Task: estimate the r²SCAN result for CaAlSn (P63/mmc) (remark: metallic, and in good metals electrons carry most of the heat).
Answer: B/G 1.40, speed of longitudinal sound waves 4.81 km s⁻¹, transverse wave speed c_T 2.91 km s⁻¹, v_m 3.21 km s⁻¹, Debye characteristic temperature 323 K and minimal lattice thermal conductivity (k_min) 0.67 W/mK